Calculations on the initial uptake of HfCl4 after the inhibitor (dimethylamino)trimethylsilane (100 Pa; a layer with a one-molecule gap in each cell wherever it stays) on clean Cu(111) surface versus an a-SiO2 surface with 4.1 OH groups per nm² (under 10 Pa of precursor) with transition-state theory on rev-vdW-DF2//r²SCAN+rVV10 (no better than guessing on published processes) (remark: this method missed its lab check on sticking probabilities; first steps on ideal surfaces, not a film's selectivity; one patch of a glass that a learned potential made; the limits are for a further step that takes 1 s or no time; the slab has a lower form; this approach missed its lab check on selectivity; uptake on SiO2 may be too high) yield a lower limit of log10 of the uptake rate on Cu(111) over that on SiO2 (150 °C) of -5.7, a lower limit of log10 of the uptake rate on Cu(111) over that on SiO2 (250 °C) of -6.8, a upper limit of log10 of the uptake rate on Cu(111) over that on SiO2 (150 °C) of 3.1 and a upper limit of log10 of the uptake rate on Cu(111) over that on SiO2 (250 °C) of 3.4.